Simulation summary

## PbAl2S4 [Cccm]
r²SCAN+rVV10 results
calculated band gap: 3.05 eV

## Ga₂MgSiN₄ [I-42m]
DD-RSH-CAM with spin-orbit coupling results
calculated band gap: 4.83 eV